Simulation summary

compound & space group & system & method & remark & E_form [eV] \\
\hline
Li2HfF6 & P-31m & neutral Hf-on-Li antisite, 27-atom cell, from the pure elements & MACE-MPA-0 (machine-learned potential) & - & 5.97 \\
Ti2CaSrO6 & I-42m & neutral Ti-on-Ca antisite, vs. pure elements, 40 atoms/cell & AM05 & doubtful: it includes the strain energy of another functional's geometry & 2.93 \\
RbAsF6 & R-3 & neutral interstitial O atom, vs. pure elements, 24 atoms/cell & r2SCAN+D4 & - & 2.50 \\
Pt2Ti2GeSi & R3m & neutral Si vacancy, vs. pure elements, 24 atoms/cell & PBEsol & - & 4.29 \\
Al8C3Si3 & P-1 & neutral Si vacancy (8-fold site), vs. pure elements, 28 atoms/cell & PET-OMAD-S (machine-learned potential) & - & 0.37 \\
AgBaAs & P63/mmc & neutral Ag vacancy, vs. pure elements, 24 atoms/cell & SevenNet-0 (machine-learned potential) & - & 0.41 \\
2H-MoTe2 & P63/mmc & neutral Mo-on-Te antisite, molybdenum-rich, 24 atoms/cell & MACE-MPA-0 (machine-learned potential) & doubtful: it includes the strain energy of another functional's geometry & 2.86 \\
Si3C2 & R-3m & neutral F interstitial, 40-atom cell, Si-rich & LDA & doubtful: it includes the strain energy of another functional's geometry & -1.33 \\
ScIn2AlO6 & R3 & neutral In-on-Al antisite, 40-atom cell, from the pure elements & PBEsol & doubtful & 4.15 \\
ordered Sn0.75Si0.25O2 & R-3 & neutral O vacancy (next to 3 Sn), vs. pure elements, 24 atoms/cell & MACE-MPA-0 (machine-learned potential) & - & 3.24 \\
C15 Al2Y & - & neutral Y vacancy, yttrium-rich, 48 atoms/cell & PBE & - & 2.41 \\
ordered Ge0.25Si0.75O2 & Pmmm & neutral interstitial O, vs. pure elements, 36 atoms/cell & MACE-MPA-0+D3(BJ) (machine-learned potential) & - & 4.73 \\
GaB5As6 & Cm & neutral B vacancy (site 3 of 5), vs. pure elements, 36 atoms/cell & PBEsol+D3 & doubtful: it includes the strain energy of another functional's geometry & 1.00 \\
MoNbN2 & P-6m2 & neutral interstitial H atom, vs. pure elements, 36 atoms/cell & r2SCAN+rVV10 & - & 1.38 \\
GaBSb2 & R3m & neutral Ga vacancy, vs. pure elements, 28 atoms/cell & r²SCAN & doubtful: it includes the strain energy of another functional's geometry & 0.62 \\
AlYO3 & R32 & neutral Al vacancy, vs. pure elements, 40 atoms/cell & PET-OMat-S (machine-learned potential) & - & 8.60 \\
ZrSiS & P4/nmm & neutral Si vacancy, vs. pure elements, 24 atoms/cell & r²SCAN & - & 1.94 \\
MnCoSb6 & C2/m & neutral Sb vacancy (site 1 of 4), 32-atom cell, from the pure elements & PBEsol & - & 2.58 \\
ordered GeS0.5Se0.5 & Pmn21 & neutral Ge-on-Se antisite, vs. pure elements, 32 atoms/cell & rev-vdW-DF2 & - & 1.99 \\
willemite-II Si3N4 & - & neutral Si-on-N antisite, silicon-rich, 28 atoms/cell & LDA & doubtful: it includes the strain energy of another functional's geometry & 5.23 \\
Al2GaBN4 & Aem2 & neutral interstitial N, vs. pure elements, 32 atoms/cell & PBE & - & 4.02 \\
Ga6P5As & P3m1 & neutral interstitial H atom, vs. pure elements, 48 atoms/cell & SCAN & doubtful: it includes the strain energy of another functional's geometry & 2.24 \\
Sb2Se2Te & - & neutral Sb vacancy (next to 3 Se and 3 Te) in a sheet, vs. pure elements, 35 atoms/cell & PET-OMAD-S (machine-learned potential) & - & 1.49 \\
HfZr2S6 & P-3m1 & neutral H interstitial, 36-atom cell, from the pure elements & PBEsol & doubtful & 0.55 \\